First-principles data

Sb2SeS2 (R3m) was studied in r2SCAN+rVV10, where its magnetization M equals 0.0 μ_B/atom.

Pb$_{2}$CN$_{2}$S (R$\bar{3}$m, no. 166) was studied in r2SCAN+rVV10, where its magnetization M equals 0.0 μ_B/atom.

Within r2SCAN, TiH3 (Fm-3m) is found to have a magnetization M of 0.1 μ_B/atom.

AlRbH$_{4}$ (F$\bar{4}$3m, no. 216) was studied in r2SCAN, where its magnetization M equals 0.0 μ_B/atom.

Ru$_{2}$Tc$_{2}$AcGe$_{2}$ (Cmmm, no. 65) was studied in r2SCAN, where its magnetization M equals 0.0 μ_B/atom.

Within r2SCAN, Al$_{4}$Cu$_{2}$ScLi (I4/mmm, no. 139) is found to have a magnetization M of 0.0 μ_B/atom.

H$_{4}$F$_{7}$N (P1, no. 1) was studied in optB86b-vdW, where its magnetization M equals 0.0 μ_B/atom.

In$_{4}$Au$_{4}$K (P4$_{2}$/nmc, no. 137) was studied in r2SCAN+rVV10, where its magnetization M equals 0.0 μ_B/atom.

titanium dioxide (Cmmm, no. 65) was studied in r2SCAN, where its magnetization M equals 0.0 μ_B/atom.

Within r2SCAN, PtRh$_{4}$ScP (P4/mmm, no. 123) is found to have a magnetization M of 0.0 μ_B/atom.

AcSbTe (I4/mmm) was studied in rev-vdW-DF2, where its magnetization M equals 0.0 μ_B/atom.

K3Ba3AsP2 (P-62m) was studied in r2SCAN+rVV10, where its magnetization M equals 0.0 μ_B/atom.

Ag$_{2}$Lu (P6$_{2}$22, no. 180) was studied in r2SCAN, where its magnetization M equals 0.0 μ_B/atom.

Ba2SmTaO6 (R-3) was studied in r2SCAN (remark: 4f moments left out), where its magnetization M equals 0.0 μ_B/atom.

β-hafnium nitride bromide was studied in r2SCAN+rVV10, where its magnetization M equals 0.0 μ_B/atom.

Within r2SCAN, SnRh$_{2}$Ni$_{2}$La (Cmmm, no. 65) is found to have a magnetization M of 0.0 μ_B/atom.